[r²SCAN+D3(BJ)-ATM] Pd18Ta2CdMg3 [I4mm] (remark: doubtful: it includes the strain energy of another functional's geometry): energy relative to the composition-weighted average of Mg2TaPd9 and Cd2TaPd9 in their P4/mmm forms = 1.008 meV/atom